## Zn(C<sub>2</sub>H<sub>5</sub>)<sub>2</sub> adsorbed on the Ir(111) surface with 3.1 preadsorbed acetylacetonate ligands per nm², 1.61 nm² cell, acac: acetylacetonate
r2SCAN+rVV10//rev-vdW-DF2 results
remark: the layer has a lower arrangement that the search missed; the search may have missed a lower arrangement of the layer; a rough estimate, and no saddle
energy barrier for the molecule to penetrate the adlayer, relative to the gas phase: 0.43 eV